DFT results

HSE06 hybrid DFT predicts that a sodium atom occupying a gallium lattice site in wurtzite GaN (charge +1, spin 3/2, about C3v symmetry, nucleus: Ga with 4 N at 1.93 to 1.94 Å, 1.94 Å from the atom with the most spin, mean of 6 alike) has an e²qQ/h for ⁶⁹Ga of 14.0 MHz, a quadrupole asymmetry parameter of 0.35, a N↑ − N↓ in the atom's Voronoi cell of -0.007 electrons, a PAW-sphere s spin population of the atom of -0.006 electrons, a p-orbital spin population in the atom's PAW sphere of -0.011 electrons and an atomic d spin population ρ$_d$ (PAW sphere) of 0.009 electrons.